DFT results

Compound	Space group	Case	Functional	Remark	Result
Cu4GaGe	C2/m	-	HSE	-	D(E) averaged from about 0.4 eV below to about 0.4 eV above E_F 0.182 states/eV per atom
half-Heusler YbPtSb	-	neutral Pt-on-Yb antisite, 24-atom cell	HISS	-	D(E) averaged from about 0.4 eV below to about 0.4 eV above E_F 0.596 states/eV per atom
Mg2ScTi3S8	R-3m	S-site As (next to 1 Mg and 3 Ti), 1 in 16	r2SCAN+SOC	doubtful: the average over energy may be far from the value at the Fermi level itself, and can even change the other way	D(E) averaged from about 0.4 eV below to about 0.4 eV above E_F 0.639 states/eV per atom
Nb14VSn	P4/mmm	Nb-site Ta (site 3 of 5), 1 in 28	optB88-vdW	-	D(E) averaged from about 0.4 eV below to about 0.4 eV above E_F 1.162 states/eV per atom
TaNb5As2P4	Cm	neutral Nb vacancy (site 3 of 5), 36-atom cell	r2SCAN+D3(BJ)	-	D(E) averaged from about 0.4 eV below to about 0.4 eV above E_F 0.388 states/eV per atom
Pt3In	C2/m	In-site Pb, 1 in 8	HSE	-	D(E) averaged from about 0.4 eV below to about 0.4 eV above E_F 0.393 states/eV per atom
Heusler ZrAu2In	Fm-3m	neutral O interstitial, 32-atom cell	GGA-PBEsol	-	D(E) averaged from about 0.4 eV below to about 0.4 eV above E_F 0.390 states/eV per atom
Zr4InN	P2/m	-	rev-vdW-DF2	doubtful: the average over energy may be far from the value at the Fermi level itself, and can even change the other way	D(E) averaged from about 0.4 eV below to about 0.4 eV above E_F 0.750 states/eV per atom
Mo2Si3C5	Cm	neutral Si-on-Mo antisite, 30-atom cell	SCAN+rVV10	-	D(E) averaged from about 0.4 eV below to about 0.4 eV above E_F 0.236 states/eV per atom
Zr3Nb4N7	Cm	neutral Zr vacancy (site 3 of 3), 42-atom cell	GGA-PBEsol	-	D(E) averaged from about 0.4 eV below to about 0.4 eV above E_F 0.308 states/eV per atom
SrCa3Rh	P-1	-	GGA-PBEsol	-	D(E) averaged from about 0.4 eV below to about 0.4 eV above E_F 0.692 states/eV per atom
Ta2RuSi2	C2/m	W substituting for Ta (10-fold site), 1 in 12	r²SCAN	-	D(E) averaged from about 0.4 eV below to about 0.4 eV above E_F 0.424 states/eV per atom
Ti3Pd2Al2	R-3m	neutral Ti vacancy (next to 6 Al, 6 Pd and 2 Ti), 28-atom cell	GGA-PBEsol	-	D(E) averaged from about 0.4 eV below to about 0.4 eV above E_F 0.825 states/eV per atom; spin polarization near the Fermi level 8.56 %; total spin magnetic moment of the cell 6.528 μ_B; maximum local spin moment 1.022 μ_B
Fe2RuNi2Cu	C2	-	GGA-PBEsol	-	D(E) averaged from about 0.4 eV below to about 0.4 eV above E_F 1.094 states/eV per atom; spin polarization near the Fermi level -1.64 %; maximum local spin moment 2.377 μ_B; enthalpy of mixing ΔH_mix from the C2 end members Ru3Ni2Cu and Fe3Ni2Cu -6.470 meV per atom
Pt7Cu	Fm-3m	Pt-site Rh (next to 12 Pt), 1 in 28	HSE	-	D(E) averaged from about 0.4 eV below to about 0.4 eV above E_F 0.856 states/eV per atom
Ti2Pt2SSe7	P3m1	Se-site Sb (site 6 of 7), 1 in 21	rVV10	-	D(E) averaged from about 0.4 eV below to about 0.4 eV above E_F 0.396 states/eV per atom
Ti2V11	R-3m	neutral vanadium vacancy (16-fold site), 52-atom cell	r2SCAN+rVV10	-	D(E) averaged from about 0.4 eV below to about 0.4 eV above E_F 1.274 states/eV per atom
BaPtIn3	P4/nmm	-	r2SCAN+SOC	-	D(E) averaged from about 0.4 eV below to about 0.4 eV above E_F 0.468 states/eV per atom
A15 Nb3Si	-	-	rev-vdW-DF2	-	D(E) averaged from about 0.4 eV below to about 0.4 eV above E_F 1.094 states/eV per atom
Ca2RhAgN	P4/mmm	-	SCAN+rVV10	-	D(E) averaged from about 0.4 eV below to about 0.4 eV above E_F 0.354 states/eV per atom
In4NPAs2	P-42m	-	DFT-LDA	-	D(E) averaged from about 0.4 eV below to about 0.4 eV above E_F 0.162 states/eV per atom
bcc Au	-	-	r²SCAN	-	D(E) averaged from about 0.4 eV below to about 0.4 eV above E_F 0.260 states/eV per atom
CuCoAs	P4/nmm	neutral Co-on-Cu antisite, 24-atom cell	r²SCAN	-	D(E) averaged from about 0.4 eV below to about 0.4 eV above E_F 0.606 states/eV per atom; spin polarization near the Fermi level 14.05 %; total spin magnetic moment of the cell 6.059 μ_B; maximum local spin moment 1.915 μ_B
Pt2Al3	P-3m1	In substituting for Pt, 5.56% In	r²SCAN	-	D(E) averaged from about 0.4 eV below to about 0.4 eV above E_F 0.150 states/eV per atom